Calculated properties

bare Mo(110) surface, surface Mo atom (bonded to 10 Mo, and to F and S of the adsorbate; level with the adsorbate-free surface's top heavy atom; one of 3 alike) beside reacted SF4 (split into S (on Mo) and 4 × F (on Mo)), coverage 0.89 per nm²; r2SCAN+rVV10 (remark: other products may be lower); shortest Mo–Mo bond length 2.65 Å; maximum Mo–Mo bond length 3.19 Å; Mo–F bond length to the adsorbate 2.18 Å; Mo–S bond length to the adsorbate 2.75 Å